NaLaIrO4 (I4mm) by PBE => volume 13.5 Å^3/atom
Cl4 Sn1 (P2/c) by PET-OMAD-S+D3(BJ) (machine-learned potential) => volume 25.1 Å^3/atom
S3 Se2 Te3 W4 (Pm), -1.5% biaxial strain in the (001) plane by rev-vdW-DF2 => volume 22.5 Å^3/atom
Ba2 O6 Pb1 Ti1 (P4mm) by r²SCAN => volume 14.4 Å^3/atom